Computed values

[HSE] interstitial H in amorphous In-Ga-Sn oxide (In:Ga:Sn = 4:1:1) (remark: a learned potential made the glass; not checked against measurements; the RPA puts such levels lower in energy): SD over sites of the (+1/-1) CTL (hydridic H only at q = -1) = 0.25 eV
[HSE06 (relaxed in HSE06)] interstitial O in amorphous In-Ga-Zn oxide (In:Ga:Zn = 1:3:2) (remark: a learned potential made the glass; not checked against measurements, and a related check on crystals missed): site-to-site standard deviation of the 0/-1 thermodynamic transition level = 0.28 eV, σ[ε(0/-1) − EV] over sites = 0.31 eV, σ[ε(-1/-2) − EV] over sites = 0.27 eV
[HSE] fluorine incorporated in place of oxygen in an amorphous oxide of In, Ga and Zn in the atomic ratio 5:1:3 (remark: a learned potential made the glass; not checked against measurements; some sites trap no further electrons; some of its traps are shallow in r2SCAN, and may ionise in a larger cell): site-to-site standard deviation of the +1/-1 thermodynamic transition level = 0.26 eV